Computed values

* Fe5Pd3B (Pm): DFT-r2SCAN magnetic moment 0.0 μ_B/atom
* O3U (Pm-3n): r²SCAN+U volumetric mass density 11.86 g/cm³, signed distance to the hull of all other phases (positive above) 495 meV per atom, N(EF) 0.28 per eV per atom [experimental value: O3U (orthorhombic): density 7.29 g/cm³]
* Br6CsHg2Li (P1): r²SCAN+rVV10 magnetic moment 0.0 μ_B/atom
* Ag2BaSiTe4 (I222): DFT-HSE06 calculated electronic band gap 0.2 eV